## a free-standing (110) film of 6 cation layers cut from tetragonal (P42/nmc) Hf0.5Zr0.5O2, indexed on a 3.6 × 3.6 × 5.2 Å cell, Hf and Zr in alternate planes, with 2 × (O replaced by NH) on each face per 26 Å² cell
r2SCAN+rVV10 results
remark: not checked against measurements; it may have no barrier to the lower form; sensitive to the arrangement of H; only metastable; the k-mesh can miss a band edge
EA (bulk band edge, mean of both faces): 1.27 eV